Simulation summary

As1 Li1 Sr1 (space group P-6m2) by r²SCAN → energy of formation -1.12 eV/atom